V_Ga near the HfO2/(0001)-oriented GaN interface, GaN (0001) Ga-face against HfO2, interface 1, 3.5 Å into GaN, site bonded to 4 N by HISS (remark: one site in one model; the defect moves or rebonds away from this site; includes a wider rearrangement of the stack; not converged with the cell's size; an unsure charge correction; the same calculation in HSE06 missed its lab check) => (+4/+3) charge transition level above the VBM of GaN 0.60 eV
β-Ga2O3, gallium-site cadmium, charge 0, spin 1/2, on the Ga site with 6 O at a mean 2.00 Å, about C1 symmetry, nucleus: O with 3 Ga at 1.86 to 2.07 Å and 1 Cd at 2.21 Å, 4.35 Å from the atom with the most spin by HSE => principal component of A(¹⁷O) with the smallest absolute value -5.36 MHz, ¹⁷O A-tensor eigenvalue of intermediate magnitude -5.42 MHz, ¹⁷O HFC principal value Aii (greatest in magnitude) -62.0 MHz, core-polarization contribution to the ¹⁷O isotropic hyperfine coupling constant 16.2 MHz
β-Si3N4(0001) with surface densities of 6.0 nm⁻² for NH2 and 6.0 nm⁻² for NH, band of the scissor of NH2 bonded to Si (one mode per cell) at the reacting site after the step N-H* + SiMe3Cl → N-SiMe2Cl* + CH4, supercell cross-section 1.5 nm² by GGA-PBEsol (remark: not checked against measurements; the product may have lower forms; rough, from few k-points) => IIR per cell (in-plane, x + y) 12 km/mol
As dangling bond (backed by one As, one Ga and one In) with added SH near the interface of Al2O3 on As-terminated In0.5Ga0.5As(001), 0.9 Å below the upper Al2O3/As-terminated In0.5Ga0.5As(001) interface (interface 1), in the In0.5Ga0.5As by r²SCAN (remark: one site in one model; the site was built around H, so may be tight; a lower structure may be missing; the passivant also bonds to other atoms; not checked against measurements) => passivation reaction energy (negative if exothermic) exchanging atoms with orthorhombic S8 and H2 molecules (Fermi level at mid-gap of In0.5Ga0.5As) -0.64 eV, passivation energy E_pass (H2S in, 1/2 H2 out, negative = exothermic) at midgap Fermi level of In0.5Ga0.5As -0.36 eV
isolated slab with 5 metal-atom layers built from bulk antipolar Pbca ZrO2 in the (211) orientation, -3% biaxially strained bare slab, indexed to a 10.1 × 5.3 × 5.1 Å cell by one-shot HSE06 on r2SCAN+rVV10 orbitals and geometries (remark: this method missed its lab check; the k-mesh can miss a band edge) => ionization energy from the bulk VBM averaged over both surfaces 7.77 eV
Al-terminated γ-TiAl(110) with subsurface interstitial F, indices of the four-atom cell, the most weakly bound atom of an adsorbed layer of 4.4 F atoms/nm² (3 per cell), with the others left on the surface, most stable site 2.15 to 5 Å deep by BEEF-vdW on rescaled rev-vdW-DF2 geometries (remark: the same calculation in rev-vdW-DF2 missed its lab check on pure metals) => E − E(F on surface) 2.76 eV
bare rutile GeO2(110), ordered monolayer of the phosphonic acid C18H39O3P (R-PO(OH)2 → RPO3H* + H*, R = octadecyl, H* on a surface anion), 3.74 molecules per square nanometre, with 2 in the computational cell by rev-vdW-DF2 (remark: sensitive to the slab's thickness; protons moved, so the layer isn't quite the equation's product) => number of gauche dihedrals in the tail chains 0 per cell, mean count of surface attachment bonds 1.5 per molecule, mean d(O_mol–Ge_surf) 2.01 Å
the reaction Pt(CH3)3(Cp)* + O* → Pt(cyclo[CCHCHCHCH])(CH3)3* + OH* on Pt(111) by r2SCAN+rVV10//rev-vdW-DF2 (remark: the same calculation in rev-vdW-DF2 missed its lab check) => Ea relative to separately adsorbed reactants 1.09 eV
an O vacancy with added N near the interface of amorphous Al2O3 on amorphous InGaZn4O7, 0.2 Å into the amorphous Al2O3 from interface 1 by HSE (remark: one site in one model; the glass itself may hold the carrier; the passivant doesn't stay bonded at the defect; the defect moves or rebonds away from this site; includes a wider rearrangement of the stack; an unsure charge correction; this method missed its lab check) => (+5/+4) charge transition level above the a-InGaZn4O7 VBM 0.83 eV
4H-SiC (space group P63mc), Sc on Si's site next to a vacancy of C, 4H polytype, charge -2, spin 1/2, on the hexagonal site of C and the quasi-cubic site of Si, about Cs symmetry, nucleus: Si with 4 C at 1.87 to 1.89 Å, 5.83 Å from the atom with the most spin, mean of 2 alike by HSE => site spin magnetisation (Voronoi-cell integration) 0.003 electrons, atomic s spin population ρs (PAW sphere) 0.001 electrons, local p-channel spin population (PAW-sphere projection) 0.001 electrons
amorphous In-Zn oxide (In:Zn = 1:3), O atom (bonded to 2 In and 2 Zn at 1.95 to 2.31 Å), defect-free, quenched sample 7 by HSE06 on r2SCAN geometries (remark: such values missed their lab check; a learned potential made the glass) => oxygen-17 quadrupolar coupling C_Q 1.88 MHz
the reaction SiHCl3* → SiHCl2* + Cl* on Si-terminated TaSi2(10-12) precovered with 7.9 Br per nm², 1.53 nm² cell by RPBE//rev-vdW-DF2 (remark: the surface itself rearranges; the layer has a lower arrangement that the search missed; the layer rearranges into a higher form than its reference, and a lower one may exist; may include a further rebuilding of the surface; only an estimate, as no saddle converged; the reactant is unbound in this method, so this means little) => activation energy (Ea) relative to the adsorbed reactant state 3.58 eV
amorphous indium gallium oxide with an atomic In:Ga ratio of 3:1, O atom (bonded to 4 In; 2.94 Å from the defect) (the higher in shift of 2 such) at an O vacancy holding two H (charge 0; as two H on metals; the missing O was bonded to 4 In; nearest metals In at 2.2 Å, In at 2.2 Å, In at 2.2 Å, In at 2.4 Å and In at 3.7 Å) by r²SCAN (remark: not checked against measurements; a learned potential made the glass; with the core hole its sign may differ) => O 1s BE shift (initial state only) vs. mean O BE of the defect-free film 0.03 eV, initial-state O 1s core-level binding energy shift relative to the same atom in the defect-free structure 0.01 eV
ClF3 on hydroxylated monoclinic HfO2(001) with 7.6 bridging OH per nm², coverage 0.95 per nm², reacted: split into F2Cl (on Hf and O) and F (on Hf), 1 Cl-F bond opened by RPBE-D3//r2SCAN+rVV10 (remark: not checked against measurements; other products may be lower) => adsorption energy with surface reaction, referenced to the gas-phase molecule (exothermic negative) -1.78 eV
CuAu-I ordered In0.5Ga0.5As, indium-site silicon adjacent to a gallium-site vacancy, In and Ga in alternate (001) planes (the real alloy is mostly random), charge -2, C1 symmetry, local vibrational mode: the 3rd highest of 3 by PBEsol at r2SCAN's lattice => harmonic wavenumber for a supercell of 64 lattice sites with single-k-point sampling 332 cm^-1
polar orthorhombic (Pca21) Hf0.5Zr0.5O2, (011) film at -2% biaxial strain, one quasi-random Hf16Zr16O64 cell, uniform polarization reversal with the polar and spacer layers swapping roles by DFT-LDA (remark: not checked against measurements) => polarisation switching barrier 45.8 meV per formula unit, ferroelectric polarization Ps along c, half of the total reversal 2P_s 59.7 μC/cm²